At the PBEsol level, the band of the Ru-N stretch of NH bonded to C and Ru (one mode per cell) at the reacting site after the step aniline → NHPh* + H* (aniline dissociates at a bond to H) on adsorbate-free Ru(0001) (simulation cell of 1.0 nm²) (remark: not checked against measurements; the product may have lower forms) shows an integrated IR absorption intensity per cell, polarised along the surface normal of 3.0 km/mol.

According to r2SCAN+rVV10//rev-vdW-DF2, CH3CH2CH3/C54-TiSi2(131) (Si/Ti-terminated, axis convention a < b < c) (remark: the same calculation in rev-vdW-DF2 missed its lab check) has an E_ads (negative if bound) of -0.74 eV and an E_form using CH4 gas and H2 gas as references of 0.76 eV.

At the r2SCAN+rVV10 level, a neutral B atom on Al's site in clean AlN(0001)-2×2 with Al adatoms (1.00 nm² cell) shows a mean length of the B atom's bonds to the host (in an adatom's place) of 2.09 Å, a mean length of the B atom's bonds to the host (in the top atomic layer (a site that bears an adatom)) of 1.78 Å, a mean length of the B atom's bonds to the host (in the top atomic layer (a threefold site)) of 1.54 Å, an average B–host bond length for B in the third atomic layer of 1.66 Å and a mean length of the B atom's bonds to the host (in the fifth atomic layer) of 1.67 Å.

According to HSE06-D3(BJ)//r2SCAN+rVV10 with a ωB97M-V cluster correction, the etch step (*Si)2(*SiH)CF + HF(g) → (*Si)2CHF + *SiHF (HF breaking the C-Si dimer bond; C in place of the reacting Si atom) on (2×1)-reconstructed Si(100) surface with each dimer atom capped by a single H (in-plane cell area of 1.18 nm²) (remark: not checked against measurements) has an adsorption energy E_ads before reaction (negative = exothermic) of -0.27 eV and an energy change on forming the product from the separated reactants of -2.19 eV.

According to HSE06-D3(BJ)//r2SCAN+rVV10 with a CCSD(T) cluster correction, the etch step (*O)3Si(CH3) + HF(g) + HF(g) → (*O)2SiF(CH3) + *OH + HF(g) (HF breaking the Si-O back bond, with a second HF as the proton's relay) on amorphous SiO2 with 4.1 Si-CH3 per nm² (at the Si that starts bonded to O at 1.61, O at 1.64, O at 1.66 and C at 1.84 Å, whose 1.66 Å bond breaks, 1.45 nm² cell) (remark: not checked against measurements; a better way to the gas may need less; may include the release of crowding strain; one patch of a glass that a learned potential made; one site of one small amorphous model) has a desorption energy of the gas-phase product of 0.31 eV.

According to PBE0-D3(BJ), the gas-phase reaction NiCl2(CO) → NiCl2 + CO (remark: this method missed its lab check; a ground state's spin is unsure) has a bond strength as the dissociation enthalpy at T = 298 K of 59.3 kJ mol⁻¹ and a ΔS of reaction at T = 298 K and p = 1 bar of 117 J/(mol K).

At the PBE0-D3(BJ)//ωB97X-D3(BJ) level, dissociative ionization of gas-phase SnBrI3 by electron impact to give SnI3⁺ + Br + 2e⁻ (remark: not checked against measurements) shows a thermochemical threshold at 0 K of 10.54 eV.

At the HSE06 level, a titanium dopant on a carbon site in 4H-SiC (substitutional site 2b, coordination number 4 with Si ligands, mean bond length at the site 1.88 Å) (remark: this method missed its lab check on levels) shows a 300 K emission peak width (FWHM) for capture of a CBM electron by the +2 charge state of 0.39 eV.